Calculated properties

Nd2V2O4(SeO3)4·H2O (C2/c, monoclinic)
functional: r2SCAN meta-GGA
density of states effective mass for electrons: 13 m_e
conduction-band effective DOS at 300 K: 1.1e+21 cm⁻³
energy distance from the lowest conduction band to the next: 0.00 eV
hole effective mass m_p*: 12 m_e
valence-band density-of-states effective mass: 7.1 m_e
N_v at 300 K: 4.7e+20 cm⁻³

AuPdBa2 (P21/m, monoclinic)
functional: r2SCAN meta-GGA
Ba-5d N(E_F) per eV per Ba atom: 0.76
Pd-4d N(E_F) per eV per Pd atom: 0.097
Au-5d N(E_F) per eV per Au atom: 0.036

MgCu2SbSe4 (I-42m, tetragonal)
functional: r2SCAN+rVV10
hyperbolic bandwidth: 0.12 eV
mean imaginary part of the interband dielectric function from 800 to 2500 nm: 4.8

HfTiSnO6 (P42nm)
functional: r2SCAN meta-GGA
volume: 12 A^3/atom

Zn3Ag2Y2 (C2/m, monoclinic)
functional: r2SCAN meta-GGA
bare conduction-electron plasma energy E_p: 3.89 eV
lowest of the three principal unscreened plasma energies: 3.28 eV
lowest plasmon energy: 11.87 eV
plasmonic FOM (−Re ε/Im ε) at 633 nm: 0.85
fraction of incident sunlight absorbed by an opaque specimen: 33 %
daylight transmittance of a 10 nm film: 36 %

dithionitronium hexafluoroarsenate (C2/m, monoclinic)
functional: r2SCAN+rVV10
shear modulus of elasticity: 7.0 GPa
E-modulus: 18.7 GPa
Poisson's ratio: 0.34
crystallographic density D_x: 2.93 g/cm^3
bulk modulus (K): 18.6 GPa
A^U: 4.1
experiment: density 2.66 g/cm³ (monoclinic, single crystal, 293 K, X-ray density, X-ray diffraction)

ZnPd2Am2 (Immm, orthorhombic)
functional: r2SCAN meta-GGA
average Bader volume of Am: 23.6 Å^3
average Bader volume of Pd: 22.2 Å^3
average Bader volume of Zn: 17.8 Å^3

WTeO6 (P21/c)
functional: r2SCAN meta-GGA
volume: 12 A^3/atom

Al3Ni4Sc (R-3m, rhombohedral)
functional: r2SCAN meta-GGA
occupation n_3d per Sc atom: 2.0
barycentre of the filled part of the Sc 3d band referenced to the Fermi energy: -2.80 eV
occupation n_3d per Ni atom: 8.9
barycentre of the filled part of the Ni 3d band referenced to the Fermi energy: -2.32 eV
occupation n_3p per Al atom: 2.5
barycentre of the filled part of the Al 3p band referenced to the Fermi energy: -4.04 eV

Ir3S8 (R-3, rhombohedral)
functional: HSE06 hybrid DFT
electron effective mass along the lightest direction: 0.66 m_e
electron effective mass along the heaviest direction: 14 m_e
density of states effective mass for electrons: 2.0 m_e
conduction-band effective DOS at 300 K: 7.3e+19 cm⁻³
hole effective mass m_p*: 2.0 m_e
minimum hole effective mass over all directions: 1.6 m_e

Ta6O19Te2 (P63/m, hexagonal)
functional: r2SCAN meta-GGA
bandgap (r2SCAN, SOC not included): 3.48 eV

AgRhCa4 (C2/c, monoclinic)
functional: r2SCAN meta-GGA
elastic tensor component C46: 2.1 GPa